- a-InGaZnO4 (low density, 4.75 g/cc), Ga atom (neighbours O at 1.79, 1.81, 1.84 and 1.84 Å; nearest metal In at 2.97 Å; 2.38 Å from the defect) at interstitial H (charge +1; as a hydroxyl; nearest metals Ga at 2.4 Å, Zn at 2.6 Å, Ga at 3.2 Å, In at 3.2 Å and Ga at 3.4 Å): HSE06 on r2SCAN geometries (remark: such values missed their lab check; a learned potential made the glass; includes a lasting rearrangement of the glass) quadrupole interaction constant C_Q of the ⁷¹Ga nucleus 16.1 MHz, EFG asymmetry parameter η 0.75